First-principles data

crystal, symmetry, system, method, work function Φ [eV]
orthorhombic SnCuNb(010) slab, Pnma, 3.9 Å film, PBEsol, 4.41
monoclinic Nb2AlTiC4(010) slab, C2/m, 6.2 Å film, HSE12s, 3.79